Calculated properties

- Co2Si in P63/mmc: rev-vdW-DF2 density of states within about 0.2 eV of the Fermi energy 0.897 states/eV per atom
- GeScSbSe2Te2 in I-4m2, +2.4% uniaxial strain along [001]: DFT (PBE) (remark: doubtful) density of states within about 0.2 eV of the Fermi energy 0.192 states/eV per atom
- ZrTa4C5 in C2/m, -1.2% biaxial strain in the (001) plane: DFT (PBE) density of states within about 0.2 eV of the Fermi energy 0.286 states/eV per atom, strain energy per atom 7.348 meV per atom, average in-plane normal stress (+ tensile, − compressive) -8.561 GPa
- ZrWN<sub>2</sub> in P-6m2, #187, +3% uniaxial deformation along [0001]: DFT (PBEsol) density of states within about 0.2 eV of the Fermi energy 0.151 states/eV per atom, avg. Fermi velocity v<sub>F</sub> 3.132 10⁵ m/s, strain energy per atom 12.28 meV per atom, stress along the uniaxial loading direction (positive for tension) 12.27 GPa
- TiMoN<sub>2</sub> in P-6m2, #187, at 4 GPa: DFT-LDA density of states within about 0.2 eV of the Fermi energy 0.558 states/eV per atom, avg. Fermi velocity v<sub>F</sub> 2.807 10⁵ m/s
- MnFeAlAs in P2<sub>1</sub>, #4, under uniaxial strain of +2% in the [100] direction, other dimensions fixed: DFT-LDA density of states within about 0.2 eV of the Fermi energy 0.791 states/eV per atom, spin polarization ratio near the Fermi energy -39.59 %, largest local magnetic moment (spin contribution) 1.868 μB
- Ta<sub>2</sub>Nb<sub>3</sub>C<sub>2</sub>N<sub>3</sub> in Amm2, #38, biaxially strained by -1% in the (001) plane: DFT (PBE) density of states within about 0.2 eV of the Fermi energy 0.491 states/eV per atom, strain energy per atom 5.141 meV per atom, average in-plane normal stress (+ tensile, − compressive) -7.077 GPa
- CrMoN<sub>2</sub> in R-3m, #166: DFT (PBE) (remark: not the ground state) density of states within about 0.2 eV of the Fermi energy 0.568 states/eV per atom, spin polarization ratio near the Fermi energy 37.72 %, largest local magnetic moment (spin contribution) 2.646 μB
- CrZn2Te3 in Imm2, at 6 GPa: r2SCAN meta-GGA density of states within about 0.2 eV of the Fermi energy 0.336 states/eV per atom, spin polarization ratio near the Fermi energy 100 %, largest local magnetic moment (spin contribution) 3.702 μB
- CoPt2Si6 in P-3m1: WC density of states within about 0.2 eV of the Fermi energy 0.185 states/eV per atom
- Fe<sub>2</sub>PtPd<sub>3</sub>Ni<sub>2</sub> in Pmm2, #25, +1.6% biaxial strain parallel to (001), zero out-of-plane strain: DFT (PBEsol) density of states within about 0.2 eV of the Fermi energy 0.865 states/eV per atom, spin polarization ratio near the Fermi energy -58.88 %, largest local magnetic moment (spin contribution) 3.165 μB, strain energy per atom 8.985 meV per atom, average in-plane normal stress (+ tensile, − compressive) 6.835 GPa
- NaCl-type MoN: WC density of states within about 0.2 eV of the Fermi energy 0.805 states/eV per atom, avg. Fermi velocity v<sub>F</sub> 6.374 10⁵ m/s
- Sr2TiNbSe6 in P4/mmm: PW91 (remark: doubtful) density of states within about 0.2 eV of the Fermi energy 0.357 states/eV per atom
- Rh, at 6 GPa: r2SCAN meta-GGA density of states within about 0.2 eV of the Fermi energy 1.165 states/eV per atom, avg. Fermi velocity v<sub>F</sub> 6.719 10⁵ m/s
- TiSnS<sub>4</sub>, 2D form, both in-plane lattice constants changed by -1.2%: DFT (PBE) density of states within about 0.2 eV of the Fermi energy 0.128 states/eV per atom, strain energy per atom 3.151 meV per atom, mean normal membrane stress (tension positive) -1.034 N/m
- body-centered cubic Pd: LDA (VWN) density of states within about 0.2 eV of the Fermi energy 1.343 states/eV per atom, avg. Fermi velocity v<sub>F</sub> 4.590 10⁵ m/s